First-principles data

CHGNet 0.3.0 (machine-learned potential) predicts that rhombohedral Co-Cu compound Co6Cu (No. 166) (-1% biaxial strain parallel to (0001)) has a total energy per atom referenced to zero strain of 2.140 meV per atom and a ⟨σ∥⟩ (tension positive) of -3.011 GPa. LDA gives a two-dimensional crystal of ordered GeS0.5Se0.5 (under an in-plane biaxial strain of +2%) a total energy per atom referenced to zero strain of 6.546 meV per atom and an avg. in-plane σ2D (tension > 0) of 1.323 N/m. PET-OMat-S (machine-learned potential) predicts that tetragonal ordered Mg0.75Zn0.25O (No. 123) (-1.2% uniaxial strain parallel to [001]) has a total energy per atom referenced to zero strain of 0.882 meV per atom and an applied uniaxial stress (σ > 0 for tension) of -2.467 GPa. GFN1-xTB (tight binding) predicts that monoclinic Pb6 Se1 Te5 (No. 12) (+1.2% biaxial strain parallel to (100)) has a total energy per atom referenced to zero strain of 1.968 meV per atom and a ⟨σ∥⟩ (tension positive) of 0.898 GPa. PBEsol gives kesterite-type CZTSe (-1% biaxial strain parallel to (001)) a total energy per atom referenced to zero strain of 0.910 meV per atom and a ⟨σ∥⟩ (tension positive) of -0.639 GPa. MACE-MPA-0 (machine-learned potential) gives TiCrN2 (P2/m) (+1.5% shear strain between [001] and [010]) a total energy per atom referenced to zero strain of 0.743 meV per atom and a shearing stress of 1.793 GPa. SevenNet-l3i5 (machine-learned potential) gives monoclinic Ge1 In2 O7 Si1 (No. 8) (-2% biaxial strain parallel to (010)) a total energy per atom referenced to zero strain of 5.612 meV per atom and a ⟨σ∥⟩ (tension positive) of -3.384 GPa. PET-OMat-S (machine-learned potential) gives trigonal ordered In0.75Al0.25P0.75As0.25 (No. 156) (-0.75% uniaxial strain parallel to [0001]) a total energy per atom referenced to zero strain of 0.484 meV per atom and an applied uniaxial stress (σ > 0 for tension) of -0.811 GPa. PBEsol predicts that a sheet of Sn2Ge2Se5S3 (-2.4% biaxial strain in its plane) has a total energy per atom referenced to zero strain of 14.30 meV per atom and an avg. in-plane σ2D (tension > 0) of -2.591 N/m. MACE-MPA-0 (machine-learned potential) gives Cs3Bi2 (C2/c) (+0.5% uniaxial strain along [100]) a total energy per atom referenced to zero strain of 0.054 meV per atom and an applied uniaxial stress (σ > 0 for tension) of 0.063 GPa. PBEsol gives rhombohedral Al5 B1 N6 (No. 146) (+1.2% uniaxial strain parallel to [0001]) a total energy per atom referenced to zero strain of 1.369 meV per atom and an applied uniaxial stress (σ > 0 for tension) of 3.991 GPa. PET-OMat-S (machine-learned potential) gives cubic strontium nickel molybdate (+2% biaxial strain parallel to (001)) a total energy per atom referenced to zero strain of 7.137 meV per atom and a ⟨σ∥⟩ (tension positive) of 4.354 GPa. PBEsol+D3 predicts that a two-dimensional crystal of cadmium iodide (under an in-plane biaxial strain of +1.5%) has a total energy per atom referenced to zero strain of 3.114 meV per atom and an avg. in-plane σ2D (tension > 0) of 0.637 N/m. PBEsol+D3(BJ) gives trigonal ordered Mg0.5Zn0.5O (No. 156) (-2.25% biaxial strain parallel to (0001)) a total energy per atom referenced to zero strain of 7.179 meV per atom and a ⟨σ∥⟩ (tension positive) of -4.357 GPa. PBE gives rhombohedral gallium phosphide (No. 166) (-1% biaxial strain parallel to (11-20)) a total energy per atom referenced to zero strain of 2.400 meV per atom and a ⟨σ∥⟩ (tension positive) of -1.733 GPa. Stillinger-Weber (force field) predicts that trigonal ordered CdTe0.25S0.25Se0.5 (No. 156) (+1.5% biaxial strain parallel to (0001)) has a total energy per atom referenced to zero strain of 3.972 meV per atom and a ⟨σ∥⟩ (tension positive) of 1.479 GPa.